α-cristobalite SiO2(101) with a single-silanol density of 4.9 nm⁻², band of the O-H stretch of OH bonded to Hf and Si (one mode per cell) at the reacting site after the step O-Hf(NEtMe)(OH)2* + H2O → O-Hf(OH)3* + HNEtMe (earlier: Hf(NEtMe)4 binds at O-H and loses NEtMe as HNEtMe, then H2O replaces the grafted group's NEtMe with OH, releasing HNEtMe (twice)), A_cell = 1.6 nm² by r2SCAN+rVV10 (remark: such values missed their lab check in r2SCAN+rVV10; the product may have lower forms) → band position (harmonic approximation) 3692 cm⁻¹, Morse estimate of the anharmonic vibrational wave number 3502 cm⁻¹, harmonic frequency with H replaced by D 2688 cm⁻¹
amorphous HfO2 surface with OH at an areal density of 6.7 nm⁻², surface O atom (bonded to Hf, and to Hf of the adsorbate; 0.3 Å below the adsorbate-free surface's top heavy atom) beside the adsorbed product of the step O-H* + O-HfCl3* → (O)2HfCl2* + HCl (earlier: HfCl4 binds at O-H and loses Cl as HCl), surface concentration Γ = 0.84 nm⁻² by PBEsol ΔSCF on r2SCAN+rVV10 geometries (remark: its lab check passed, but had no case like this; one small patch, and a learned potential made the glass; the product may have lower forms) → EB(O 1s) (adsorbate-free surface E_vac = 0, calibrated to one experimental line) 534.27 eV, O 1s relative binding energy (substrate line set to zero) -0.24 eV
clean Ta(110), reaction Br* + H* → HBr (ligand's removal by adsorbed hydrogen; following HBr → Br* + H*), lateral cell area of 1.23 nm² by RPBE//r2SCAN+rVV10 (remark: not checked against measurements) → energy of reaction to the separated products 3.04 eV
CO loss from Ru(CO)5* to give Ru(CO)4* and CO* on Ru(0001) with a pre-existing adlayer of 3.8 CO per nm², lateral cell area: 1.59 nm² by harmonic transition-state theory on rev-vdW-DF2 (remark: this method missed its lab check on clean surfaces' barriers; the saddle is mainly another motion than the bond's breaking; may be too fast, as any rise to the separated fragments isn't counted) → log10 γ (reaction probability per gas-phase collision with the surface, no blocking by the layer, 300 °C) 0.0
elementary step AlI3* → AlI2* + I* on the Al termination of Al3Ti(110) at 15.0 nm⁻² F precoverage, lateral cell area: 1.4 nm² by optB88-vdW//rev-vdW-DF2 (remark: the same calculation in rev-vdW-DF2 missed its lab check on clean surfaces' barriers; the layer has a lower arrangement that the search missed; the surface itself rearranges; the layer rearranges into a higher form than its reference, and a lower one may exist; may include a further rebuilding of the surface; only an estimate, as no saddle converged; it binds differently on the clean surface) → change in transition-state energy from the clean surface, with both energies relative to the gas 2.36 eV
reactant-side complex on the gas-phase abstraction pathway from Sn(CH3)4 + O to Sn(CH2)(CH3)3 + OH, triplet spin state by ωB97X-D3(BJ) → relative entropy at 298 K and 1 bar (vs. separated reactants) -78.7 J/(mol K), sum of Hirshfeld charges on the atoms of the first reactant -0.04 e, net spin population on the first reactant fragment 0.04
H-free amorphous silicon oxycarbide with 9 at.% C (Si42C10O64 model), reaction Si-C + CH3OH → Si-OCH3 + H-C of one molecule with one Si-C bond, at one 2.05 Å bond picked for a low transition state, with the attacked Si bonded to 2 O and 2 C, and the leaving C to 4 Si at angles of 100°, 101° and 113° to the bond, at the transition state by r2SCAN+rVV10 (remark: the glass is a bond-switching model) → imaginary frequency ωi of the unstable mode in an otherwise rigid glass 97 cm⁻¹, Si(attacked)–C(leaving) distance 3.06 Å, Si···O separation of the attacked centre and the guest molecule's O 1.79 Å, O(molecule)–H(transferred) distance 1.03 Å, C(leaving)–H(transferred) distance 1.77 Å
gas-phase dissociative electron attachment e⁻ + TeMe(OtBu) → TeMe + OtBu⁻ by B2GP-PLYP-D3(BJ)//ωB97X-D3(BJ) (remark: not checked against measurements) → thermochemical threshold at 0 K 0.42 eV